DFT results

With ωB97M-V//ωB97X-D3(BJ), we obtain for gaseous SbCl3(OH2) (name: aquatrichloroantimony) (remark: not checked against measurements) a vertical ionization potential of 10.28 eV, an IP_ad of 9.66 eV, an EA_v of 0.27 eV, an adiabatic electron affinity for forming the anion as weakly bound fragments of 1.93 eV and a VDE of the anionic complex of weakly interacting fragments of 4.08 eV.
Calculations on gaseous SnO(OH) (name: hydroxooxotin) with r2SCAN-D4//ωB97X-D3(BJ) (remark: not checked against measurements) yield a vertical ionization potential of 10.04 eV, an adiabatic ionisation potential (AIP) for forming the rearranged cation of 8.91 eV, an EA_v of 2.43 eV, an adiabatic electron affinity EA_ad of 2.71 eV and a vertical detachment energy (VDE) of the anion of 2.86 eV.